one adsorbed Re atom on an W(110) substrate | r2SCAN+rVV10 | shortest distance to an W atom at the transition state of the lowest-barrier hop: 2.35 angstrom | adatom z coordinate at the saddle point of the easiest hop, with the clean surface's topmost atom at z = 0: 1.84 angstrom | net atomic charge from Bader analysis at the saddle of the easiest hop: -0.53 e | magnitude of the Hirshfeld atomic spin population N↑ − N↓ of the adatom at the easiest hop's saddle point: 0.00 μ_B